[DFT (LDA)] CsClF6 (R-3), -0.8% biaxial strain in the (0001) plane: V/N = 15.1 A^3/atom
[PET-OMAD-S (machine-learned potential)] monoclinic B₈P₅Sb₃ (No. 6) (remark: without LO-TO splitting): ω_max(Γ) = 789 cm⁻¹
[DFT (PBEsol)] tetragonal Mg₂SrAs₂ (No. 139): Hill-averaged shear modulus GH = 12.61 GPa, aggregate Young's modulus Y (VRH) = 34.62 GPa, stiffness matrix element C11 = 106.4 GPa, stiffness matrix element C12 = 13.97 GPa, stiffness matrix element C13 = 22.59 GPa
[DFT (PBEsol)] In2Si2O7 (C2/m), -2.4% uniaxial strain along [010], other dimensions held: softest optical mode frequency at q = 0 (negative if unstable) = 106.2 cm⁻¹, average electronic part of the relative permittivity = 3.490, direction-averaged n(0) = 1.868
[TASK] rhombohedral SrRaBr₄ (No. 166): reciprocal of the direction-averaged inverse hole effective mass = 1.259 mₑ
[DFT (PBEsol)] tetragonal BiIn₄Sb₂Se (No. 121), -1% biaxial strain in the (100) plane (remark: without LO-TO splitting): ω_max(Γ) = 169 cm⁻¹
[PET-OMat-S (machine-learned potential)] tetragonal HgAuCuSiSe₄ (No. 82): compression modulus = 56 GPa
[hybrid DFT (HSE06)] Zn4RhNi (I4/mmm): average DOS within approximately ±0.2 eV of the Fermi level = 0.332 states/eV per atom, Hill-averaged shear modulus GH = 44.93 GPa, aggregate Young's modulus Y (VRH) = 118.2 GPa, Poisson's ratio (Hill) = 0.315